Calculations on SrGeP2S6 (P2_1, no. 4) with r2SCAN+rVV10 yield a net magnetic moment μ of 0.0 Bohr magnetons per atom.
With DFT (r2SCAN), we obtain for NaPt2Bi3 (R3m) a net magnetic moment μ of 0.0 Bohr magnetons per atom.
Calculations on Cs2PbCl2F2 (I4/mmm) with r2SCAN+rVV10 yield a net magnetic moment μ of 0.0 Bohr magnetons per atom.
With DFT (r2SCAN), we obtain for TiPtCa2O6 (P2_1/c, no. 14) a net magnetic moment μ of 0.0 Bohr magnetons per atom.
With hybrid DFT (HSE06), we obtain for calcium chloride (CaCl2) (Pbcn, no. 60) a net magnetic moment μ of 0.0 Bohr magnetons per atom.
With r2SCAN+rVV10, we obtain for AlYSi (P-6m2, no. 187) a net magnetic moment μ of 0.0 Bohr magnetons per atom.
With DFT (r2SCAN), we obtain for BiPb2 (I4/mmm, no. 139) a net magnetic moment μ of 0.0 Bohr magnetons per atom.
Calculations on Ca2H2O (P-3m1, no. 164) with HSE06+D3 yield a net magnetic moment μ of 0.0 Bohr magnetons per atom.